DFT results

Ga2IrMg6 in P-62m by r2SCAN meta-GGA -> electric field gradient Vzz at Ir -1.48 ×10²¹ V/m², EFG asymmetry parameter η at the Ir site 0.00, magnitude of the Ir quadrupole coupling constant 29.1 MHz, maximum iridium nuclear quadrupole resonance (NQR) frequency 14.6 MHz
AuRh2Zn8 in C2/m by r2SCAN meta-GGA -> electric field gradient Vzz at Au -10.0 ×10²¹ V/m², EFG asymmetry parameter η at the Au site 0.30, magnitude of the Au quadrupole coupling constant 132 MHz, maximum gold nuclear quadrupole resonance (NQR) frequency 67.1 MHz
AlPt2ScSr in I-4m2 by r2SCAN meta-GGA -> electric field gradient Vzz at Pt 31.3 ×10²¹ V/m², EFG asymmetry parameter η at the Pt site 0.83
GaIrLaN in P4/nmm by r2SCAN meta-GGA -> electric field gradient Vzz at Ir 20.9 ×10²¹ V/m², EFG asymmetry parameter η at the Ir site 0.00